solid Pb(C14H23)2 (C14H23 has SMILES CC(C)c1cc(C(C)C)c(C(C)C)[cH-]1), P-1 phase, molecular solid, 1 formula unit in each primitive cell / rev-vdW-DF2 (remark: this method missed its lab check on differences between like compounds; this functional's sublimation energies depend on the pseudopotentials) / sublimation energy at 0 K without ZPE 157.0 kJ mol⁻¹ / enthalpy of sublimation at 298 K 153.6 kJ mol⁻¹ / crystal dissociation energy into unrelaxed monomers 163.4 kJ mol⁻¹ / ΔE_intra (crystal conformation → relaxed gas-phase conformation) -6.5 kJ mol⁻¹